DFT results

According to r2SCAN, the (0001) surface of Ca3Cu2Zn2P4 (P-3m1) has an ionisation energy of 3.71 eV. At the r²SCAN+rVV10 level, Be5PoTe4 (I-4) shows an incompressibility of 59 GPa. According to HSE06, Hg2AgPO4 (Pbam, orthorhombic) has a calculated lowest direct bandgap of 2.35 eV and a calculated SOC-corrected band gap of 2.37 eV. At the HSE06 level, In2C3Te3 (P3m1, trigonal) shows a calculated band gap Eg of 0.11 eV. According to r²SCANh, of the electrons alone, at long wavelengths, cubic PbHfO3 (Pm-3m) has an optical birefringence of 0.000 and a RI of 2.381. According to r2SCAN, Ni2CoSi6(10-13) surface (P-3m1, trigonal) (ISPIN = 1) has a surface energy γ of 1.55 J/m². According to r²SCAN, for the best-conducting or the mean polarisation, Ti2BiSrO6 (Fm-3m, cubic) has a lowest plasmon energy (best-conducting or mean polarization) of 1.66 eV. At the vdW-DF-cx level, RhTe (P4/nmm) shows a density of 8.45 g cm⁻³, an energy relative to the most stable decomposition products of 115 meV/atom and a total DOS at the Fermi energy of 0.86 per eV per atom. According to G0W0 from r²SCAN (with r²SCAN's spin-orbit coupling added), ZrSi2O6 (C2/c, monoclinic) has a calculated Eg^dir (G0W0+SOC) of 8.42 eV and a calculated G0W0+SOC direct–fundamental gap difference of 0.14 eV. At the Meep, on r²SCAN level, Mn4GeSi3 (R3, rhombohedral) shows an image contrast of the mask's dense lines of 95.3 % and a mask's best-focus shift between two pitches of 4.7 nm. According to HSE06 with spin-orbit coupling, LaTaON2 (Pna21) has an overall weight of one spin axis in the CB-edge spin texture with the HSE06 hybrid functional of 86 %, a valley splitting at the valence band maximum (HSE06) of 0.000 meV and a HSE06+SOC band gap indirectness (E_dir − Eg) of 0.02 eV. At the r²SCAN+rVV10 level, TiScH4(0001) surface (R-3m, rhombohedral) shows a surface energy γ of 1.38 J/m². At the DD-RSH-CAM with spin-orbit coupling level, Ga6Ca5O14 (Cmc21, orthorhombic) shows a calculated band gap Eg of 6.79 eV. According to r²SCAN, of the electrons alone, at long wavelengths, BaMg3GeN4 (Cm) has a RI of 2.363 and an optical birefringence of 0.052. At the PBEsol level, Be2Ni (Fd-3m, cubic) shows a rigidity modulus of 116 GPa and a modulus of elasticity of 284 GPa. At the Boltzmann equation in PET-MAD, on a structure that the potential relaxed and DFT didn't level, MgZnTe2 (P-4m2) (temperature: 300) shows a wave-like tunneling fraction of κL at 300 K from the Boltzmann transport equation with a machine learning potential of 0.46 %, a fraction of the scattering of heat-carrying phonons arising from four-phonon (4ph) processes at 300 K in a Boltzmann transport calculation with a machine learning interatomic potential (MLIP) of 20.3 %, a κ-weighted median phonon MFP (MLIP, BTE, 300 K) of 266.6 nm, a κ_lat (a axis, 300 K, MLIP-BTE) of 15.48 W/m-K, a κL along b at 300 K (BTE, MLIP) of 15.48 W/m-K and a c-axis lattice thermal conductivity at 300 K from the Boltzmann transport equation with a machine-learned potential of 13.14 W/m-K. According to r²SCAN+rVV10, AlCdSbSe (R3m, rhombohedral) has a density of 4.93 g cm⁻³, an energy relative to the most stable decomposition products of -15 meV/atom and a crystal binding energy relative to isolated atoms of 3.16 eV per atom. According to r²SCAN+rVV10, the (101) surface of Cu2MgGeTe4 (I-42m) has a surface energy γ of 0.54 J/m². At the r2SCAN level, ScTi3Mo3 (R-3) shows a rigidity modulus of 50 GPa and a modulus of elasticity of 136 GPa. At the Boltzmann equation in PET-MAD, on a structure that the potential relaxed and DFT didn't level, ZnGa2GeAs4 (I-42m) (temperature: 300) shows an orientationally averaged κph at T = 300 K from the BTE with MLIP force constants of 25.65 W/m-K, a largest eigenvalue of the κl tensor at 300 K (MLIP + BTE) of 25.68 W/m-K, a lowest directional lattice thermal conductivity at 300 K from the Boltzmann transport equation with a machine-learning interatomic potential of 25.60 W/m-K, a κL anisotropy (max/min) at 300 K from the phonon BTE with an ML potential of 1.00, an isotopically pure mean κL at 300 K (MLIP, BTE) of 26.45 W/m-K and a mean relative phonon linewidth at 300 K (BTE, machine-learning potential) of 0.56 %. According to r2SCAN, Ta2Sr2BaSi2N8 (Pca21, orthorhombic) has a heat of formation of -1.35 eV per atom. According to HSE06, Sn3RbSb3 (Pnma, orthorhombic) has a calculated band gap Eg of 0.86 eV. At the r2SCAN level, Mg5Sn3C2N10 (R-3m, rhombohedral) shows a frequency of the softest optical mode at the Brillouin-zone center of 23 cm-1 and a maximum zone-center phonon frequency with LO-TO splitting of 2304 cm-1. According to r2SCAN, Hf2Ba2Si3O12 (P212121, orthorhombic) has a rigidity modulus of 51 GPa and a modulus of elasticity of 125 GPa.